{"formula": "orthorhombic Sr2Mg2HfScPt4", "sg": "C222", "xc": "DFT (r2SCAN)", "mean separation ⟨d⟩ between hafnium and its 4 closest neighbors [Å]": 2.662}
{"formula": "tetragonal Sr2ScO3H", "sg": "I4mm", "xc": "MACE-MPA-0 (machine-learned potential)", "elastic constant C44 [GPa]": 41.23, "Voigt-Reuss-Hill Poisson ratio ν_VRH": 0.273, "polycrystalline P-wave velocity [km/s]": 6.398, "vt (polycrystal) [km/s]": 3.576, "ΘD (elastic) [K]": 477.4}
{"formula": "tetragonal Sc2MnAuC", "sg": "P4/mmm", "case": "at 4 GPa", "xc": "DFT (r2SCAN)", "remark": "not the ground state", "DOS within ~0.2 eV of EF [states/eV per atom]": 0.419, "spin polarisation in the vicinity of the Fermi level [%]": 14.66, "highest spin moment of any atom [μ_B]": 3.181}
{"formula": "monoclinic Ta2VCrCo2", "sg": "C2/m", "xc": "optPBE-vdW", "DOS within ~0.2 eV of EF [states/eV per atom]": 1.447}
{"formula": "monoclinic magnesium metavanadate (MgV2O6)", "sg": "C2/m", "case": "+1.6% biaxial strain in the (001) plane", "xc": "LAK", "remark": "doubtful: this method may have relaxed the cell to another structure than the given one", "computed Eg [eV]": 2.96}
{"formula": "trigonal HfPt3S8", "sg": "P-3m1", "case": "-3% biaxial strain in the (0001) plane", "xc": "MACE-MPA-0+D3(BJ) (machine-learned potential)", "strain energy [meV per atom]": 21.91, "direction-averaged in-plane stress σip (positive for tension) [GPa]": -5.995}
{"formula": "tetragonal ordered InAs0.2Sb0.8", "sg": "I-4m2", "xc": "DFT (r2SCAN)", "bulk modulus B [GPa]": 45}
{"formula": "NbRuRhPt", "sg": "Pmmm", "case": "on the lattice of MoRuRhPt", "xc": "LDA (VWN)", "DOS within ~0.2 eV of EF [states/eV per atom]": 0.526, "Fermi velocity averaged over the Fermi surface [10⁵ m/s]": 5.349}
{"formula": "tetragonal ordered Ta2.5Nb0.5C2", "sg": "P4/m", "case": "at 1.5 GPa", "xc": "CHGNet 0.3.0 (machine-learned potential)", "remark": "without LO-TO splitting", "highest Γ-point phonon frequency [cm⁻¹]": 569}
{"formula": "trigonal AlSiTe3", "sg": "P-31m", "case": "on the lattice of InSiTe3", "xc": "HISS+SOC", "computed Eg [eV]": 1.82}
{"formula": "cubic ZrV4W", "sg": "F-43m", "case": "at 9 GPa", "xc": "DFT (LDA)", "DOS within ~0.2 eV of EF [states/eV per atom]": 1.319}
{"formula": "tetragonal FeMn4", "sg": "I4/m", "xc": "DFT-PBEsol", "remark": "not the ground state; doubtful", "bulk modulus B [GPa]": 313}
{"formula": "GaAl3N4", "sg": "Amm2", "case": "+2% uniaxial strain along [100], other dimensions held", "xc": "G0W0+BSE", "refractive index at λ = 589 nm from the Bethe–Salpeter equation": 2.262}
{"formula": "rhombohedral Ca2CdWO6", "sg": "R3", "xc": "hybrid DFT (HSE06)", "average volume per atom [A^3/atom]": 13.2}
{"formula": "hexagonal ScTi3", "sg": "P6_3/mmc", "xc": "DFT-PBEsol", "average volume per atom [A^3/atom]": 18.1}
{"formula": "tetragonal Mn2CoAl", "sg": "P4mm", "xc": "hybrid DFT (HSE06)", "remark": "doubtful: it relaxed to a cell whose proportions differ from the given one's by over 8%", "lowest zone-center optical phonon frequency (negative if imaginary) [cm⁻¹]": 139.7}
{"formula": "Li2Be2PAs", "sg": "P-6m2", "xc": "DFT-PBEsol", "enthalpy of formation [eV/atom]": -0.49}
{"formula": "tetragonal HfZrNb2Ge2", "sg": "I4mm", "xc": "DFT-PBEsol", "elastic constant C33 [GPa]": 319.7, "elastic constant C44 [GPa]": 79.70, "Voigt-Reuss-Hill Poisson ratio ν_VRH": 0.320}
{"formula": "monoclinic Hg2InAlBr4", "sg": "Cm", "xc": "DFT-PBEsol", "average volume per atom [A^3/atom]": 32.3}
{"formula": "trigonal MgCd3Hg2S6", "sg": "P3m1", "xc": "AM05", "mh* (harmonic average over directions) [m0]": 0.242}
{"formula": "rhombohedral Au2SrSnCl6", "sg": "R-3", "xc": "r2SCAN+D3(BJ)", "conduction-band effective mass [m0]": 0.66}
{"formula": "CsCdBiCl6", "sg": "P312", "xc": "hybrid DFT (HSE06)", "lowest zone-center optical phonon frequency (negative if imaginary) [cm⁻¹]": 33.72}
{"formula": "weberite-type La3TaO7", "xc": "PET-MAD-S 1.6+D3(BJ) (machine-learned potential)", "average volume per atom [A^3/atom]": 14.7}
{"formula": "tetragonal MgB2C2", "sg": "I4/mcm", "xc": "DFT (r2SCAN)", "remark": "doubtful", "mh* (harmonic average over directions) [m0]": 0.379}
{"formula": "YNbN2", "sg": "P63/mmc", "case": "+3% biaxial strain in the (0001) plane", "xc": "optB86b-vdW", "strain energy [meV per atom]": 32.44, "direction-averaged in-plane stress σip (positive for tension) [GPa]": 13.95}
{"formula": "hexagonal NbCd2", "sg": "P6/mmm", "xc": "DFT-PBEsol", "DOS within ~0.2 eV of EF [states/eV per atom]": 1.134, "Fermi velocity averaged over the Fermi surface [10⁵ m/s]": 2.259, "G_VRH [GPa]": 47.36, "Hill-averaged Young's modulus [GPa]": 125.5, "elastic constant C11 [GPa]": 181.7, "elastic constant C12 [GPa]": 93.04}
{"formula": "tetragonal Sr2Ag2NiO2Se2", "sg": "I4/mmm", "xc": "PET-OMat-S (machine-learned potential)", "average volume per atom [A^3/atom]": 18.6}
{"formula": "ZrRuTe", "sg": "F-43m", "xc": "SCAN", "computed Eg [eV]": 1.01}
{"formula": "tetragonal MgLa2InN", "sg": "P4/mmm", "xc": "AM05", "average volume per atom [A^3/atom]": 23.5}
{"formula": "orthorhombic CaLa2AuAl3Ge2", "sg": "Amm2", "xc": "DFT-PBEsol", "bulk modulus B [GPa]": 72}
{"formula": "trigonal SrOs2O6", "sg": "P-31m", "case": "+1% biaxial strain in the (0001) plane", "xc": "DFT-PBEsol", "lowest zone-center optical phonon frequency (negative if imaginary) [cm⁻¹]": 103.3}
{"formula": "trigonal SrCu2Te2", "sg": "P-3m1", "xc": "DD-r2SCANH", "computed lowest direct band-gap energy E_dir [eV]": 1.794}